First-principles data

Mn_{Zn} in rhombohedral IGZO (ZnInGaO4) (R3m, no. 160) (ordered model, charge +3, 2 unpaired electrons, no free-carrier scattering, 1e20 defects/cm³, averaged over directions) was studied in PBEsol (partly with r²SCAN force constants) + T-matrix and Boltzmann transport (remark: the same calculation in r2SCAN missed its lab check on dopants that give free carriers; the defect's scattering is probably a little low; leaves out scattering by the defect's spin or reorientation; the real, disordered material conducts heat much less well), where its lattice thermal conductivity κL at 300 K including only the force-constant perturbation of the defect equals 15.9 W/mK.
Within PBEsol (partly with r²SCAN force constants) + T-matrix and Boltzmann transport, a vacancy on Se's site in zinc-blende ZnSe (F-43m) (charge +2, no free-carrier scattering, 1e20 defects/cm³) (remark: the same calculation in r2SCAN missed its lab check on dopants that give free carriers; the defect's scattering is probably a little low; a lower structure may have been missed; this charge state may not be the stable one) is found to have a κL (300 K, boundary MFP 20 nm) of 2.75 W/mK, a κL (300 K, boundary MFP 100 nm) of 4.51 W/mK and a κL (300 K, boundary MFP 1000 nm) of 6.83 W/mK.
As_{Zn} in cubic zinc telluride (charge +1, no free-carrier scattering) was studied in PBEsol (partly with r²SCAN force constants) + T-matrix and Boltzmann transport (remark: the same calculation in r2SCAN missed its lab check on dopants that give free carriers; the defect's scattering is probably a little low; from a small supercell, whose images affect the defect strongly), where its κ_lat(300 K) at a defect concentration of 1×10¹⁷ cm⁻³ equals 21.5 W/mK, its lattice thermal conductivity at 300 K for a defect concentration of 1 × 10¹⁸ cm⁻³ equals 20.8 W/mK, its phononic thermal conductivity at 300 K with 1 × 10¹⁹ defects per cubic centimetre equals 16.6 W/mK, its κL at 300 K with 1 × 10²⁰ defects/cm³ equals 9.09 W/mK and its 300 K lattice thermal conductivity at a defect density of 1E21 cm-3 equals 3.81 W/mK.
Within PBEsol (partly with r²SCAN force constants) + T-matrix and Boltzmann transport, Sc_{C} in 4H-carborundum (4H polytype, hexagonal (h) C site, charge +3, 2 unpaired electrons, Sc relaxed off the site, like an interstitial beside a vacancy, no free-carrier scattering, averaged over directions) (remark: the same calculation in r2SCAN missed its lab check on dopants that give free carriers; the defect's scattering is probably a little low; leaves out scattering by the defect's spin or reorientation; from a small supercell, whose images affect the defect strongly) is found to have a κ_lat(300 K) at a defect concentration of 1×10¹⁷ cm⁻³ of 420 W/mK, a lattice thermal conductivity at 300 K for a defect concentration of 1 × 10¹⁸ cm⁻³ of 386 W/mK, a phononic thermal conductivity at 300 K with 1 × 10¹⁹ defects per cubic centimetre of 275 W/mK and a κL at 300 K with 1 × 10²⁰ defects/cm³ of 130 W/mK.
Nb_{Ga} in β-gallium sesquioxide (C2/m, no. 12) (octahedral Ga site, charge +1, 1 unpaired electron, no free-carrier scattering, 1e20 defects/cm³, averaged over directions) was studied in HSE06 (partly with r²SCAN force constants) + T-matrix and Boltzmann transport (remark: the same calculation in r2SCAN missed its lab check on dopants that give free carriers; leaves out scattering by the defect's spin or reorientation), where its κ_lat at 300 K with the defects modeled as pure mass disorder equals 16.1 W/mK.
Within r²SCAN + T-matrix and Boltzmann transport, P_{O} in bixbyite diindium trioxide (Ia-3, no. 206) (charge +3, P relaxed off the site, like an interstitial beside a vacancy, no free-carrier scattering) (remark: this method missed its lab check on dopants that give free carriers; the defect's scattering is probably a little low; rough, as it's largely extrapolated to long waves) is found to have a 300 K lattice thermal conductivity at a defect density of 1E21 cm-3 of 3.45 W/mK.
Within r²SCAN + T-matrix and Boltzmann transport, Ni on In's site in zinc-blende InP (F-43m) (charge -1, 2 unpaired electrons, no free-carrier scattering, 1e20 defects/cm³) (remark: this method missed its lab check on dopants that give free carriers; the defect's scattering is probably a little low; leaves out scattering by the defect's spin or reorientation) is found to have a lattice thermal conductivity κL at 300 K including only the force-constant perturbation of the defect of 19.5 W/mK.
Within r²SCAN + T-matrix and Boltzmann transport, Mg_{i} in cubic diamond (carbon) (charge -2, no free-carrier scattering) (remark: this method missed its lab check on dopants that give free carriers; rough, as it's largely extrapolated to long waves) is found to have a 300 K lattice thermal conductivity at a defect density of 1E21 cm-3 of 156 W/mK.
Sn on As's site in zinc-blende InAs (F-43m) (charge +1, 2 unpaired electrons, no free-carrier scattering, 1e20 defects/cm³) was studied in r²SCAN + T-matrix and Boltzmann transport (remark: this method missed its lab check on dopants that give free carriers; leaves out scattering by the defect's spin or reorientation; rough, as its electronic state depends on the k-points; the host's gap nearly or wholly closes in this functional; sensitive to a small gap between the defect's levels), where its κ_lat at 300 K with the defects modeled as pure mass disorder equals 22.0 W/mK.
Within r²SCAN + T-matrix and Boltzmann transport, Ce_{Al} in w-aluminium nitride (neutral, 1 unpaired electron, 1e20 defects/cm³, averaged over directions) (remark: this method missed its lab check; leaves out scattering by the defect's spin or reorientation) is found to have a κ_lat at 300 K with the defects modeled as pure mass disorder of 132 W/mK and a lattice thermal conductivity κL at 300 K including only the force-constant perturbation of the defect of 156 W/mK.
Zn on Si's site in β-Si3N4 (P63/m) (neutral, 2 unpaired electrons, averaged over directions) was studied in r²SCAN + T-matrix and Boltzmann transport (remark: this method missed its lab check; leaves out scattering by the defect's spin or reorientation; may not be converged in the phonon mesh; this method makes the pure crystal's conductivity far too high; the force constants are rough; sensitive to a small gap between the defect's levels), where its κ_lat(300 K) at a defect concentration of 1×10¹⁷ cm⁻³ equals 204 W/mK, its lattice thermal conductivity at 300 K for a defect concentration of 1 × 10¹⁸ cm⁻³ equals 195 W/mK, its phononic thermal conductivity at 300 K with 1 × 10¹⁹ defects per cubic centimetre equals 148 W/mK and its κL at 300 K with 1 × 10²⁰ defects/cm³ equals 67.2 W/mK.
Bi_{Ga} in wurtzite gallium mononitride (charge +2, no free-carrier scattering, 1e20 defects/cm³, averaged over directions) was studied in PBEsol (partly with r²SCAN force constants) + T-matrix and Boltzmann transport (remark: the same calculation in r2SCAN missed its lab check on dopants that give free carriers; the defect's scattering is probably a little low; from a small supercell, whose images affect the defect strongly), where its κL (300 K, boundary MFP 20 nm) equals 15.2 W/mK, its κL (300 K, boundary MFP 100 nm) equals 31.0 W/mK and its κL (300 K, boundary MFP 1000 nm) equals 51.5 W/mK.
Within PBEsol (partly with r²SCAN force constants) + T-matrix and Boltzmann transport, interstitial Ni in wurtzite ZnO (P63mc) (charge +2, 2 unpaired electrons, no free-carrier scattering, averaged over directions) (remark: the same calculation in r2SCAN missed its lab check on dopants that give free carriers; the defect's scattering is probably a little low; leaves out scattering by the defect's spin or reorientation) is found to have a κ_lat(300 K) at a defect concentration of 1×10¹⁷ cm⁻³ of 46.3 W/mK, a lattice thermal conductivity at 300 K for a defect concentration of 1 × 10¹⁸ cm⁻³ of 45.9 W/mK, a phononic thermal conductivity at 300 K with 1 × 10¹⁹ defects per cubic centimetre of 42.5 W/mK, a κL at 300 K with 1 × 10²⁰ defects/cm³ of 28.6 W/mK and a 300 K lattice thermal conductivity at a defect density of 1E21 cm-3 of 12.3 W/mK.
Within r²SCAN + T-matrix and Boltzmann transport, Cr_{Hf} in monoclinic hafnium(IV) oxide (charge -1, 3 unpaired electrons, no free-carrier scattering, averaged over directions) (remark: this method missed its lab check on dopants that give free carriers; the defect's scattering is probably a little low; leaves out scattering by the defect's spin or reorientation; the host's anharmonic force constants fit less well than usual) is found to have a κ_lat(300 K) at a defect concentration of 1×10¹⁷ cm⁻³ of 13.0 W/mK, a lattice thermal conductivity at 300 K for a defect concentration of 1 × 10¹⁸ cm⁻³ of 13.0 W/mK, a phononic thermal conductivity at 300 K with 1 × 10¹⁹ defects per cubic centimetre of 12.9 W/mK, a κL at 300 K with 1 × 10²⁰ defects/cm³ of 11.8 W/mK and a 300 K lattice thermal conductivity at a defect density of 1E21 cm-3 of 7.88 W/mK.
Ta_{i} in c-elemental silicon (charge +2, 3 unpaired electrons, no free-carrier scattering) was studied in PBEsol (partly with r²SCAN force constants) + T-matrix and Boltzmann transport (remark: the same calculation in r2SCAN missed its lab check on dopants that give free carriers; leaves out scattering by the defect's spin or reorientation; rough, as it's largely extrapolated to long waves), where its 300 K lattice thermal conductivity at a defect density of 1E21 cm-3 equals 12.5 W/mK.
Within PBEsol (partly with r²SCAN force constants) + T-matrix and Boltzmann transport, Sb_{Mg} in cubic magnesium monoxide (MgO) (Fm-3m, no. 225) (charge -1, no free-carrier scattering, 1e20 defects/cm³) (remark: the same calculation in r2SCAN missed its lab check on dopants that give free carriers; the defect's scattering is probably a little low; may not be converged in the phonon mesh) is found to have a κL (300 K, boundary MFP 20 nm) of 13.5 W/mK, a κL (300 K, boundary MFP 100 nm) of 18.1 W/mK and a κL (300 K, boundary MFP 1000 nm) of 20.9 W/mK.
H_{i} in cubic aluminum monophosphide (charge -1, no free-carrier scattering, 1e20 defects/cm³) was studied in r²SCAN + T-matrix and Boltzmann transport (remark: this method missed its lab check on dopants that give free carriers; the defect's scattering is probably a little low), where its κL (300 K, boundary MFP 20 nm) equals 11.0 W/mK, its κL (300 K, boundary MFP 100 nm) equals 21.6 W/mK and its κL (300 K, boundary MFP 1000 nm) equals 34.0 W/mK.
Si_{Al} in cubic aluminium antimonide (AlSb) (F-43m, no. 216) (charge -1, Si relaxed off the site, like an interstitial beside a vacancy, no free-carrier scattering, 1e20 defects/cm³) was studied in r²SCAN + T-matrix and Boltzmann transport (remark: this method missed its lab check on dopants that give free carriers), where its κ_lat at 300 K with the defects modeled as pure mass disorder equals 62.7 W/mK.
Within HSE06 (partly with r²SCAN force constants) + T-matrix and Boltzmann transport, As on O's site in α-Al2O3 (R-3c) (neutral, 1 unpaired electron, 1e20 defects/cm³) (remark: the same calculation in r2SCAN missed its lab check; leaves out scattering by the defect's spin or reorientation) is found to have a phonon thermal conductivity normal to the c-axis at 300 K of 24.7 W/mK and a κph(300 K) along c of 25.0 W/mK.
Si_{Zr} in monoclinic zirconium(IV) oxide (P21/c, no. 14) (neutral, Si relaxed off the site, 1e20 defects/cm³, axes a < b < c) was studied in HSE06 (partly with r²SCAN force constants) + T-matrix and Boltzmann transport (remark: the same calculation in r2SCAN missed its lab check; the host's anharmonic force constants fit less well than usual), where its lattice contribution to the thermal conductivity parallel to a at 300 K equals 8.56 W/mK, its κL along b at 300 K equals 9.20 W/mK and its lattice thermal conductivity perpendicular to the ab plane at 300 K equals 7.59 W/mK.
Ir_{Ga} in ZB gallium monoarsenide (neutral) was studied in PBEsol (partly with r²SCAN force constants) + T-matrix and Boltzmann transport (remark: the same calculation in r2SCAN missed its lab check; rough, as its electronic state depends on the k-points; the force constants are rough; sensitive to a small gap between the defect's levels), where its κ_lat(300 K) at a defect concentration of 1×10¹⁷ cm⁻³ equals 35.7 W/mK, its lattice thermal conductivity at 300 K for a defect concentration of 1 × 10¹⁸ cm⁻³ equals 34.1 W/mK, its phononic thermal conductivity at 300 K with 1 × 10¹⁹ defects per cubic centimetre equals 26.7 W/mK, its κL at 300 K with 1 × 10²⁰ defects/cm³ equals 13.5 W/mK and its 300 K lattice thermal conductivity at a defect density of 1E21 cm-3 equals 4.30 W/mK.
Within r²SCAN + T-matrix and Boltzmann transport, Ti_{In} in hexagonal indium mononitride (charge +1, no free-carrier scattering, averaged over directions) (remark: this method missed its lab check on dopants that give free carriers; the defect's scattering is probably a little low) is found to have a κ_lat(300 K) at a defect concentration of 1×10¹⁷ cm⁻³ of 118 W/mK, a lattice thermal conductivity at 300 K for a defect concentration of 1 × 10¹⁸ cm⁻³ of 116 W/mK, a phononic thermal conductivity at 300 K with 1 × 10¹⁹ defects per cubic centimetre of 103 W/mK, a κL at 300 K with 1 × 10²⁰ defects/cm³ of 67.7 W/mK and a 300 K lattice thermal conductivity at a defect density of 1E21 cm-3 of 29.1 W/mK.
Within PBEsol (partly with r²SCAN force constants) + T-matrix and Boltzmann transport, Cr_{B} in zinc-blende boron monophosphide (F-43m, no. 216) (charge -1, no free-carrier scattering) (remark: the same calculation in r2SCAN missed its lab check on dopants that give free carriers; from a small supercell, whose images affect the defect strongly) is found to have a κ_lat(300 K) at a defect concentration of 1×10¹⁷ cm⁻³ of 491 W/mK, a lattice thermal conductivity at 300 K for a defect concentration of 1 × 10¹⁸ cm⁻³ of 458 W/mK, a phononic thermal conductivity at 300 K with 1 × 10¹⁹ defects per cubic centimetre of 336 W/mK, a κL at 300 K with 1 × 10²⁰ defects/cm³ of 166 W/mK and a 300 K lattice thermal conductivity at a defect density of 1E21 cm-3 of 60.0 W/mK.
Na_{B} in cubic boron monoarsenide (charge -2, Na relaxed off the site, like an interstitial beside a vacancy, no free-carrier scattering) was studied in PBEsol (partly with r²SCAN force constants) + T-matrix and Boltzmann transport (remark: the same calculation in r2SCAN missed its lab check on dopants that give free carriers; rough, as it's largely extrapolated to long waves; from a small supercell, whose images affect the defect strongly; rough, as a distortion around the defect is nearly unstable), where its 300 K lattice thermal conductivity at a defect density of 1E21 cm-3 equals 29.2 W/mK.